Simulation summary

Formula	System	Functional	Remark	Result
bare Cu(111)	F atom (bonded to I, and to Cu of the surface; F-I 2.13 Å, F-surface Cu 2.12 Å; one of 2 alike) of intact adsorbed IF5, coverage 1.14 per nm²	r²SCAN ΔSCF on r²SCAN+rVV10 geometries	its lab check passed, but had no case like this; partly dissociated, with a bond stretched by over 18%	EB(F 1s) (EF = 0, calibrated to one experimental line) 683.27 eV
clean NiAl(110)	F atom (bonded to Mo, and to Al of the surface; F-Mo 2.08 Å, F-surface Al 1.82 Å; one of 2 alike) of intact adsorbed MoF6, adsorbed at an areal density of 1.08/nm²	RPBE ΔSCF on r²SCAN+rVV10 geometries	its lab check passed, but had no case like this; partly dissociated, with a bond stretched by over 18%	EB(F 1s) (EF = 0, calibrated to one experimental line) 684.85 eV
clean monoclinic HfO2(-111) slab	F atom (bonded to S; one of 5 alike) of intact adsorbed SF6, adsorbed at an areal density of 0.76/nm²	r²SCAN ΔSCF on r²SCAN+rVV10 geometries	its lab check passed, but had no case like this; less sure, as electrons probably drifted into a level that the hole pulls down	F 1s binding energy (referenced to the vacuum level of the adsorbate-free surface, calibrated to one measured line) 694.41 eV
bare Ru(0001) surface	F atom (bonded to Si; one of 2 alike) of intact adsorbed SiF2, adsorbed at an areal density of 0.99/nm²	RPBE ΔSCF on r²SCAN+rVV10 geometries	its lab check passed, but had no case like this	EB(F 1s) (EF = 0, calibrated to one experimental line) 685.10 eV